First-principles data

Be2Ge3O8 in C2/m
functional: r²SCAN
K0: 222 GPa

Ni5O6 in C2/m
functional: r²SCAN+U
K0: 163 GPa